Computed values

an isolated pair of neutral Zn and Ir atoms, lowest electronic state found, head-on collision, by centre-of-mass energy
functional: scalar-relativistic LDA
remark: not checked against measurements; lacks spin-orbit coupling, which matters here
distance of closest approach (at 1 eV): 1.816 Å
distance of closest approach (at 3 eV): 1.729 Å
distance of closest approach (at 10 eV): 1.565 Å
distance of closest approach (at 30 eV): 1.355 Å
distance of closest approach (at 100 eV): 1.103 Å

pair of neutral Li and Tl atoms in vacuum, lowest electronic state found, head-on collision, by centre-of-mass energy
functional: scalar-relativistic MP2
remark: not checked against measurements
distance of closest approach (at 300 eV): 0.561 Å
distance of closest approach (at 1000 eV): 0.3645 Å